First-principles data

1. B8 baria, interstitial oxygen: r2SCAN with HSE06 band edges transition level above valence band (0/-2) 2.01 eV, transition level below conduction band (0/-2) 1.79 eV
2. MgCdTe2 [Pmc21], Cd on Te's site, site 2a at 0 0.16 0.63: r2SCAN+rVV10 with HSE06 band edges unpaired electrons (charge +2) 0.00, unpaired electrons (charge +1) 1, unpaired electrons (charge 0) 0.00, unpaired electrons (charge -1) 1
3. Ba3Pt4Al4 [Cmcm], (001) surface, ending in Pt over 2 Ba: r²SCAN work function 2.34 eV
4. HP2-silicon(IV) sulfide, aluminum substitutional on silicon, Wyckoff position 4e at (0.37, 0.13, 0.0): r2SCAN with HSE06 band edges (remark: further charges may be stable) unpaired electrons (charge 0) 1, unpaired electrons (charge -1) 0.00